Calculated properties

Formula; Space group; System; Functional; Remark; Result
Al5S6; C2/m; -; LAK; doubtful: it includes the strain energy of another functional's geometry; formation energy per atom -0.78 eV/atom
Bi8Pd3Pt; R-3; -; v2-sregTM; -; electronic density of states near the Fermi level (within about 0.4 eV) 0.457 states/eV per atom
Cl2H3Rb5; C2/m; neutral point defect V_Cl, relative to the pure elements, supercell of 30 atoms; DFT (LDA); doubtful: it includes the strain energy of another functional's geometry; defect formation enthalpy ΔHf 4.73 eV
Ge2Si; P1; point defect Bi_Ge (site 2 of 8), sublattice concentration 1/16; PET-OMAD-S (machine-learned potential); -; substitution energy E_sub 1.28 eV
AlGaInSb3; P2; point defect Tl_In, sublattice concentration 1/4; DFT-PBEsol; -; calculated highest occupied to lowest unoccupied eigenvalue gap 0.094 eV
AlGa6N2P5; Cm; point defect Ge_Ga (site 3 of 6), sublattice concentration 1/12; DFT-r2SCAN; -; "calculated maximum bandgap in the neighbourhood of the Fermi energy 1.237 eV; calculated highest occupied to lowest unoccupied eigenvalue gap 0.000 eV"
SrMgIn3; I-4m2; -; DFT-r2SCAN; -; V/N 27.9 Å3/atom
YWN3; Pm; C substituting for N (site 2 of 3), 1 in 21; DFT-PBEsol; -; "total spin magnetic moment of the cell 1 μ_B; largest on-site spin moment 0.306 μ_B"
ScHfRuCo; F-43m; Ir substituting for Co, 1 in 8; r²SCAN+rVV10; doubtful: the cells may be in different spin or electronic states, so their differences needn't come from the stated change; substitution energy E_sub -2.52 eV
Al2MoW; P4mm; neutral point defect W_Mo, supercell of 32 atoms; MS0; -; electronic density of states near the Fermi level (within about 0.4 eV) 0.497 states/eV per atom
ZrAuZn2; Fm-3m; (110) surface, 9.0 Å film; DFT-r2SCAN; -; surface energy per unit area 1.14 J/m^2
B2GeMnO6; R-3; neutral point defect V_O, relative to the pure elements, supercell of 40 atoms; DFT-PBEsol; -; defect formation enthalpy ΔHf 5.35 eV
delafossite AlCuO2; R-3m; point defect Sc_Cu, sublattice concentration 1/16; r²SCAN+rVV10; -; "calculated maximum bandgap in the neighbourhood of the Fermi energy 1.626 eV; calculated highest occupied to lowest unoccupied eigenvalue gap 0.092 eV"
Nb3Mo13; Pm-3m; Re substituting for Mo (site 3 of 4), 1 in 26; rev-vdW-DF2; -; electronic density of states near the Fermi level (within about 0.4 eV) 0.518 states/eV per atom
BaAl2Ti2O8; P-3; neutral O vacancy (3-fold site), 26-atom cell, from the pure elements; MACE-MPA-0 (machine-learned potential); -; defect formation enthalpy ΔHf 6.28 eV
Sc3InAl4N8; Cm; neutral Al vacancy (site 2 of 4), 32-atom cell, from the pure elements; PET-OMat-S (machine-learned potential); -; defect formation enthalpy ΔHf 7.16 eV
CaMgSn; Pnma; -; DFT (LDA); -; electronic density of states near the Fermi level (within about 0.4 eV) 0.192 states/eV per atom
Ag3Cu4; R3; point defect Au_Cu (site 1 of 2), sublattice concentration 1/16; DFT-r2SCAN; -; "unit-cell parameter a 7.200 Å; unit cell dimension c 6.678 Å; ⟨d⟩ from the doped site to its 12 NNs 2.770 Å; ΔV_atom/V_atom 1.665 %"
AuBiIn; C2/m; -; DFT-r2SCAN; -; bulk modulus B 53 GPa
AuBa6Pt2; P-31m; (10-10)-oriented surface, 20.5 Å thick film; DFT-HSE06; doubtful: it includes the strain energy of another functional's geometry; surface energy per unit area 0.49 J/m^2
Ge2PbSr2; Cmmm; neutral point defect O_i, relative to the pure elements, supercell of 30 atoms; DFT-r2SCAN; -; defect formation enthalpy ΔHf -3.05 eV
Ge3N4; I41/amd; point defect B_Ge (4-fold site), sublattice concentration 1/12; DFT-PBEsol; -; substitution energy E_sub 1.97 eV
Hf3N6TaZr2; P3m1; neutral point defect Ta_Hf (site 3 of 3), supercell of 48 atoms; r²SCAN+rVV10; -; electronic density of states near the Fermi level (within about 0.4 eV) 0.266 states/eV per atom
AgK2Se4V; Fddd; point defect Cl_Se, sublattice concentration 1/16; DFT-HSE06; -; "calculated maximum bandgap in the neighbourhood of the Fermi energy 1.904 eV; calculated highest occupied to lowest unoccupied eigenvalue gap 1.904 eV; total spin magnetic moment of the cell 1 μ_B; largest on-site spin moment 1.077 μ_B"
Fe7Hf2; C2/m; neutral point defect V_Hf, supercell of 36 atoms; optPBE-vdW; -; "electronic density of states near the Fermi level (within about 0.4 eV) 1.014 states/eV per atom; spin polarisation of the electronic states near the Fermi level -19.13 %; total spin magnetic moment of the cell 55.2 μ_B; largest on-site spin moment 2.354 μ_B"
Pt7Ru5; Cm; neutral point defect V_Pt (site 4 of 7), supercell size: 36 atoms, chemical potential limit: Pt-rich; DFT-r2SCAN; -; defect formation enthalpy ΔHf 1.59 eV
At4CdSn; P21/m; -; v2-sregTM; -; electron effective mass m* 0.27 m₀
Al2Au8Zn; P-1; (001)-oriented surface, 6.6 Å thick film; PET-OMAD-S (machine-learned potential); -; surface energy per unit area 0.89 J/m^2
N2ScY; P2/m; neutral point defect Y_Sc (site 2 of 2), supercell of 24 atoms; RS-DDH; -; "calculated maximum bandgap in the neighbourhood of the Fermi energy 0.719 eV; calculated highest occupied to lowest unoccupied eigenvalue gap 0.719 eV"
ScHf2Al9; P4/mmm; -; HSE03; -; electronic density of states near the Fermi level (within about 0.4 eV) 0.332 states/eV per atom
BaCu2Ga5; Immm; point defect Ni_Cu, sublattice concentration 1/8; DFT-HSE06; -; substitution energy E_sub -0.63 eV
Au4CuMg2Sn; R-3m; -; DFT-HSE06; doubtful: it includes the strain energy of another functional's geometry; formation energy per atom -0.34 eV/atom